Simulation summary

PBE predicts that LuInGaAlO6 (space group Cm, monoclinic) (-1.2% strain applied along the [010] axis) has a maximum first-shell Lu–neighbour separation r_max of 2.432 Å and a mean lateral strain ε_lat of 0.199 %. r2SCAN gives LuScSi2O7 (space group C2, monoclinic) (at 2 GPa) a maximum first-shell Lu–neighbour separation r_max of 2.325 Å and a volume change of -1.197 %.